First-principles data

Crystal; Space group; Case; Theory; Remark; Result
Hf3Ti2In; -; (010)-cut slab, ~13 Å thick ({110} of the parent tetragonal lattice), outermost Ti replaced by Mn; DFT-r2SCAN; -; calculated E_g 0.00 eV
tetragonal Sr4Ag; I4/m; -; r²SCAN+D3(BJ)-ATM+SOC; -; density of electronic states g(E) within roughly 0.2 eV on either side of the Fermi level 1.161 states/eV per atom
monoclinic Ba4PI5(010) surface; C2/m; film thickness 9.7 Å; DFT-HSE06; -; calculated smallest valence-to-conduction band gap at the same k-point 2.432 eV
tetragonal Sc4Zr5; I4/mmm; -; DFT-r2SCAN; -; density of electronic states g(E) within roughly 0.4 eV on either side of the Fermi level 1.335 states/eV per atom
CrMnSe4; -; neutral vacancy on the Mn sublattice (V_Mn) in a sheet, supercell of 36 atoms; r²SCAN+rVV10; -; WF 5.87 eV
rhombohedral ordered ScHf0.75Zr0.25N2; R-3m; P incorporated on the N sublattice (P_N) (next to 2 Hf, 3 Sc and 1 Zr), substitution level 1/16; SOGGA; doubtful: it includes the strain energy of another functional's geometry; substitution energy E_sub 3.65 eV
Ga8Al2N4As3P3; Pm; -; DFT-PBEsol; -; formation energy from the elements -0.23 eV atom⁻¹
tetragonal Ba2AsH; P4/nmm; -; DFT-HSE06; -; "lattice parameter a 4.977 angstrom; unit-cell parameter c 9.252 angstrom; density ρ 5.081 g cm⁻³; nearest-neighbor distance averaged over all atoms 2.764 angstrom; mean nearest-neighbour (NN) distance of arsenic for a coordination number of 14 3.637 angstrom"
cubic Hf4BN3; Pm-3m; neutral vacancy on the B sublattice (V_B), 32 atoms per supercell, pure elements as reference; PET-MAD-S 1.6 (machine-learned potential); -; formation energy E_f 1.12 eV
Sc3RhNi2Sn3; P-62m; -; DFT-PBEsol; without LO-TO splitting; top zone-centre optical mode 253 1/cm
Pt4PdCu4; I4/mmm; neutral H interstitial, 27-atom cell, from the pure elements; DFT-r2SCAN; -; formation energy E_f 0.33 eV
GeSiC; I-4m2; (100) surface, 10.0 Å film; r²SCAN+D3(BJ); -; surface energy σ 1.50 J/m^2